DFT results

Within r2SCAN with spin-orbit coupling, Lu2HfO4S (Cmc21) is found to have a r²SCAN conduction-band-edge Rashba constant of 0.06 eV Å, a fraction of the CBM spin texture along a single axis (r2SCAN) of 70 %, an overall weight of one spin axis in the CB-edge spin texture with the r2SCAN meta-GGA of 69 % and a valley splitting energy at the top of the valence band with the r2SCAN meta-GGA of 0.000 meV.
Na₃LuSb₂ (I4̄2d) was studied in r2SCAN with spin-orbit coupling, where its r²SCAN conduction-band-edge Rashba constant equals 0.08 eV Å, its fraction of the CBM spin texture along a single axis (r2SCAN) equals 50 %, its overall weight of one spin axis in the CB-edge spin texture with the r2SCAN meta-GGA equals 50 % and its valley splitting energy at the top of the valence band with the r2SCAN meta-GGA equals 0.000 meV.
LaBi₃O₂Se₄ (R3m) was studied in r2SCAN with spin-orbit coupling, where its r²SCAN conduction-band-edge Rashba constant equals 0.84 eV Å, its fraction of the CBM spin texture along a single axis (r2SCAN) equals 50 %, its overall weight of one spin axis in the CB-edge spin texture with the r2SCAN meta-GGA equals 50 % and its valley splitting energy at the top of the valence band with the r2SCAN meta-GGA equals 0.000 meV.
RaCu₂SnTe₄ (I222) was studied in r2SCAN with spin-orbit coupling, where its r²SCAN conduction-band-edge Rashba constant equals 0.66 eV Å, its fraction of the CBM spin texture along a single axis (r2SCAN) equals 97 %, its overall weight of one spin axis in the CB-edge spin texture with the r2SCAN meta-GGA equals 96 % and its valley splitting energy at the top of the valence band with the r2SCAN meta-GGA equals 0.000 meV.
Cs4Pb4Sn5 (I4mm) was studied in r2SCAN with spin-orbit coupling, where its r²SCAN conduction-band-edge Rashba constant equals 0.35 eV Å, its fraction of the CBM spin texture along a single axis (r2SCAN) equals 95 %, its overall weight of one spin axis in the CB-edge spin texture with the r2SCAN meta-GGA equals 88 % and its valley splitting energy at the top of the valence band with the r2SCAN meta-GGA equals 0.000 meV.
TlAgCd2Se4 (I-42m) was studied in r2SCAN with spin-orbit coupling, where its r²SCAN conduction-band-edge Rashba constant equals 0.27 eV Å, its fraction of the CBM spin texture along a single axis (r2SCAN) equals 50 %, its overall weight of one spin axis in the CB-edge spin texture with the r2SCAN meta-GGA equals 50 % and its valley splitting energy at the top of the valence band with the r2SCAN meta-GGA equals 0.000 meV.
Within r2SCAN with spin-orbit coupling, Rb₃Sb₇ (R3m) is found to have a r²SCAN conduction-band-edge Rashba constant of 0.16 eV Å, a fraction of the CBM spin texture along a single axis (r2SCAN) of 50 %, an overall weight of one spin axis in the CB-edge spin texture with the r2SCAN meta-GGA of 50 % and a valley splitting energy at the top of the valence band with the r2SCAN meta-GGA of 0.000 meV.
CaLu2HfO6 (P21) was studied in r2SCAN with spin-orbit coupling, where its r²SCAN conduction-band-edge Rashba constant equals 0.14 eV Å, its fraction of the CBM spin texture along a single axis (r2SCAN) equals 93 %, its overall weight of one spin axis in the CB-edge spin texture with the r2SCAN meta-GGA equals 92 % and its valley splitting energy at the top of the valence band with the r2SCAN meta-GGA equals 0.000 meV.